compound	symmetry	case	method	result
α-Al2O3	R-3c	F on O's site next to Hf on Al's site, charge +1, spin 1/2, about C1 symmetry, nucleus: Al with 6 O at 1.81 to 1.99 Å, 3.55 Å from the atom with the most spin	HSE	²⁷Al quadrupolar coupling constant -4.60 MHz; ηQ 0.39; N↑ − N↓ in the atom's Voronoi cell 0.005 electrons; local s-channel spin population (PAW-sphere projection) 0.002 electrons; p-orbital spin population in the atom's PAW sphere 0.002 electrons; d-orbital spin population in the atom's PAW sphere 0.001 electrons
AlN	-	complex of a Sc-for-Al substitution and a Si-for-Al substitution (Sc_Al–Si_Al), charge 0, spin 1/2, about C1 symmetry, nucleus: Al with 4 N at 1.87 to 1.94 Å, 2.97 Å from the atom with the most spin	HSE	²⁷Al quadrupolar coupling constant -3.47 MHz; ηQ 0.27; N↑ − N↓ in the atom's Voronoi cell 0.100 electrons; p-orbital spin population in the atom's PAW sphere 0.011 electrons; d-orbital spin population in the atom's PAW sphere 0.011 electrons